Computed values

Within PET-MAD-S 1.6 (machine-learned potential), Mg3Zn3S4Se2 [P3m1] is found to have an elastic constant C44 of 18.56 GPa, a Poisson's ratio (Hill average) of 0.328, a longitudinal speed of sound in a polycrystal of 5.167 km/s, a transverse speed of sound in a polycrystal of 2.616 km/s and an elastic Debye temperature of 310.4 K.

Within PET-OMat-S (machine-learned potential), Co4Ni3 [I4/mmm] is found to have an elastic constant C44 of 138.3 GPa, a Poisson's ratio (Hill average) of 0.271, a longitudinal speed of sound in a polycrystal of 5.826 km/s, a transverse speed of sound in a polycrystal of 3.266 km/s and an elastic Debye temperature of 489.5 K.